DFT results

- Li₄CrO₅ (lithium chromium oxide) [P1̄]: r2SCAN+rVV10 B0 80 GPa
- KP3O8 [P-3], (11-22) surface: DFT-r2SCAN specific surface energy 0.50 J/m2
- Ca2VO3 [P-3m1]: r2SCAN+rVV10 maximum atomic magnetic moment μ_max 2.14 μ_B, μ0M 0.00 T, energy advantage of parallel spin alignment over the best alternative arrangement -144 meV per magnetic atom
- ordered In₁.₅Al₀.₅O₃ [R3̄], point defect Cuᵢ: r2SCAN, against HSE06's band edges energy separation between the deepest defect level and the nearest band edge 1.57 eV
- CeIrGe (cerium iridium germanide) [Pnma]: DFT-r2SCAN ρ 11.39 g/cm³, decomposition energy ΔEd (compound minus competing phases) -24 meV per atom, cohesion energy 5.93 eV atom⁻¹, N(EF) 1.29 per eV per atom
- ordered Zr₀.₂₅Ti₀.₇₅N [Cmmm]: DFT-r2SCAN shear modulus μ 182 GPa, Young's modulus 449 GPa
- Ti4ZnGe7 [I-4m2], (114) surface: DFT (LDA) specific surface energy 1.59 J/m2
- ordered Hg₀.₅Cd₀.₅O [C2/m]: G0W0 from r2SCAN (with r2SCAN's spin-orbit coupling added) calculated G0W0+SOC direct band gap 2.14 eV, calculated direct QP gap minus fundamental QP gap (G_0W_0, SOC included) 0.02 eV
- Bi₂₄ReTe₂₃Se₂₄ [P1]: r2SCAN+rVV10 V/N 31.6 Å3/atom
- Ag₂HgGeS₄ [I4̄2m]: DFT-HSE06 calculated energy gap 1.23 eV
- Zr₄Ru₇Ge₆ (zirconium ruthenium germanide) [Im3̄m], (111) slab: RPBE adsorption energy of intact N₂ (RPBE) -0.56 eV
- Zr₂₁S₈ (zirconium sulfide) [I4/m]: DFT-r2SCAN ΔHf -1.02 eV atom⁻¹